tetragonal Li2BaGeTe4 [I-42m, #121] was studied in DFT-HSE06, where its theoretical band gap equals 0.94 eV.
hexagonal Ta5Al3C (21-30) [P63/mcm, #193] was studied in DFT-r2SCAN, where its electron work function equals 4.57 eV.